First-principles data

a free-standing (100) film of 6 cation layers cut from monoclinic (P21/c) ZrO2, with 2 H2O taken up on each face per 28 Å² cell by one-shot HSE06 on r²SCAN+rVV10 orbitals and geometries (remark: the same calculation in r2SCAN+rVV10 missed its lab check) => E_surf (mean of both faces, relative to the crystal and free H2O at 0 K) 0.0 J/m², integral adsorption energy per H2O, starting from the uncovered film (negative for exothermic uptake) -1.420 eV